When monoclinic GeSi3C6 (Cm, monoclinic) (+2% biaxial strain in (001), no Poisson relaxation) is calculated with DFT-PBE, the N(E) within ~0.2 eV of EF is 0.162 states/eV per atom, the energy difference ΔE with respect to the unstrained lattice is 10.32 meV/atom and the average in-plane stress (σxx + σyy)/2 (tensile > 0) is 8.346 GPa.
We ran LAK on rock-salt ZrN and found that its N(E) within ~0.2 eV of EF is 0.313 states/eV per atom.
We ran DFT-PBE on rhombohedral La2FeAlO6 (R-3, rhombohedral) (uniaxial strain ∥ [0001]: -4.5%) and found that its N(E) within ~0.2 eV of EF is 0.266 states/eV per atom, its spin polarisation in the vicinity of the Fermi level is -1.45 % and its largest local spin magnetic moment μ_spin is 3.745 Bohr magnetons.
When orthorhombic RuNiSnSi (Pmn21, orthorhombic) (under biaxial strain of +0.8% in the (100) plane) is calculated with DFT-PBE, the N(E) within ~0.2 eV of EF is 0.445 states/eV per atom and the average in-plane stress (σxx + σyy)/2 (tensile > 0) is 0.969 GPa.
We ran DFT-PBEsol on RuTiCN (P63mc) (at 2 GPa) and found that its N(E) within ~0.2 eV of EF is 0.448 states/eV per atom.
We ran WC on CoNiGeSi (P4mm) (remark: doubtful) and found that its N(E) within ~0.2 eV of EF is 0.497 states/eV per atom.
We ran rVV10 on Ni3CuAl4 (R-3m) and found that its N(E) within ~0.2 eV of EF is 0.348 states/eV per atom.
When rhombohedral RuNiSi4 (R-3m, rhombohedral) is calculated with RPBE, the N(E) within ~0.2 eV of EF is 0.347 states/eV per atom.
When tetragonal Cu2TlSe2 (I4/mmm, tetragonal) is calculated with DFT-PBEsol, the N(E) within ~0.2 eV of EF is 0.450 states/eV per atom, the unscreened plasma energy averaged over polarisation directions is 3.306 eV, the free-carrier plasma energy in the ab plane is 3.711 eV, the ħω_p,c is 2.288 eV, the mean ρ0 × λ over crystal directions is 20.87 10⁻¹⁶ Ω m² and the product of resistivity and electron mean free path in the ab plane is 16.34 10⁻¹⁶ Ω m².
We ran AM05 on monoclinic BaPd2As2 (C2/m, monoclinic) (in the BaNi2As2 lattice) and found that its N(E) within ~0.2 eV of EF is 0.737 states/eV per atom.
We ran DFT-PBEsol on Ir3NiGeSi3 (Pm) and found that its N(E) within ~0.2 eV of EF is 0.261 states/eV per atom.
We ran PBE+D3(BJ) on trigonal HfTe2 (P-3m1, trigonal) and found that its N(E) within ~0.2 eV of EF is 0.297 states/eV per atom, its mean Fermi speed is 5.128 10⁵ m/s, its free-carrier plasma energy in the ab plane is 3.286 eV, its ħω_p,c is 1.891 eV, its mean ρ0 × λ over crystal directions is 32.90 10⁻¹⁶ Ω m² and its product of resistivity and electron mean free path in the ab plane is 25.50 10⁻¹⁶ Ω m².